Simulation summary

HSE06 on r2SCAN geometries predicts that a Zn atom (with a share of the trapped electrons; neighbours O at 1.97, 2.04 and 2.16 Å; nearest metal Ga at 2.49 Å; 1.88 Å from the defect) at an O vacancy (charge 0; the missing O was bonded to 1 In, 1 Ga and 2 Zn; nearest metals Ga at 1.6 Å, Zn at 1.9 Å, Zn at 2.5 Å, In at 2.5 Å and Ga at 3.5 Å) in amorphous InGaZnO4 (cooled at 3 K/ps) (remark: such values missed their lab check; a learned potential made the glass) has a ⁶⁷Zn NQCC (C_Q) of -16.0 MHz and an EFG asymmetry parameter η of 0.85.